Simulation summary

compound; functional; remark; ΔE_r (each adsorbed species calculated separately) [eV]
CHCHCCHCH(a) → CHCHCCH(a) + CH(a) on the molybdenum (110) surface; optB88-vdW//rev-vdW-DF2; not checked against measurements; -0.64